formula, space group, functional, result
ε-FeSi-type NiSi, -, DFT-r2SCAN, flat-surface solar absorptance 41 %; plasmonic quality factor −ε_1/ε_2 at 633 nm 0.21; reflectivity at 633 nm 60 %; luminous transmittance in daylight (10 nm film) 23 %; reflectance difference between polarizations at 633 nm 0 points; middle principal plasma frequency normalised by the highest 1
Hf6PbBi, Pm-3, DFT-PBEsol, crystallographic density D_x 14.25 g cm⁻³; DOS(E_F) 1.29 per eV per atom